First-principles data

DFT (r2SCAN) predicts that Ni(Au) in tetragonal Au1 Ba2 (I4_1/amd) (1/8 substitution) has a substitution energy of 1.97 eV.
MS-PBEl gives orthorhombic Mo4 Ta1 W1(100) surface (Cmmm) (6.7 Å thick film) a near-Fermi-level density of states (DOS, window half-width ≈ 0.2 eV) of 1.048 states/eV per atom.
hybrid DFT (HSE06) predicts that neutral V(Hf) in orthorhombic C1 Hf1 Ti2 (Cmmm) (36-atom simulation cell) has a near-Fermi-level density of states (DOS, window half-width ≈ 0.4 eV) of 0.598 states/eV per atom.
PET-OMat-S (machine-learned potential) predicts that monoclinic Be1 S1 Te1 Zn1 (Cm) has a transverse sound velocity v_t of the polycrystalline aggregate of 2.729 km/s and a Debye temperature from elastic constants of 325.3 K.